Simulation summary

Crystal & Space group & Method & E$_{form}$ [eV per atom] \\
\hline
VCr$_{2}$Si & P4$_{2}$/mmc & r²SCAN & -0.31 \\